Simulation summary

r²SCAN+rVV10 run on α-cristobalite SiO2(101) with 4.9 single silanols per nm², reaction O-WF5* + N2H4 → O-WF4(NHNH2)* + HF (co-reactant's ligand exchange; following O-H* + WF6 → O-WF5* + HF; the grafted W is bonded to one O of the surface), 1.63 nm² cell (remark: this method missed its lab check on barriers; a higher saddle may lie on the way; a lower path may exist; the path ends above the lowest product, and the step's own rise may be far lower) finished: overall energy barrier including desorption (largest rise from any state to a later one) = 1.45 eV
rev-vdW-DF2 run on TiO2 (anatase, (101) surface, no adsorbates), ordered monolayer of the carboxylic acid C12H24O3 (R-COOH → RCOO* + H*, R = 11-hydroxyundecyl, H* on a surface anion), grafting density 3.45 molecules/nm², 2 per simulation cell (remark: this kind of calculation missed its lab check; such tilts were far too large) finished: average chain tilt angle with respect to the surface normal = 50.5 degrees
rev-vdW-DF2 run on reaction Si2H6* → 2 SiH3* on Co/Si-terminated CoSi(100) precovered with 1.9 (EtCp) per nm², lateral cell area: 1.56 nm² (remark: not checked against measurements; it may split as it lands) finished: reaction energy at infinite separation of the adsorbed species = -0.35 eV
r²SCAN-D4/SMD//B3LYP-D4 run on reaction of H3PO4 with HfF3–OHf(OH)3 (model compound for HfO2) that cleaves the Hf–O linkage in aqueous solution, 3 additional explicit waters, etchant concentration 1 mol/L, via initial coordination of the entering group to the metal (remark: this method missed its lab check; in ωB97M-V/SMD it lies below a neighboring minimum, so is no barrier from that side; includes the metal's uptake of water; the metal may hold too few waters; forms with a further bridge, which can be much lower, were left out) finished: free energy of the Hf–O bond-forming transition state TS1 relative to the isolated reactants at 25 °C = -111.9 kJ mol⁻¹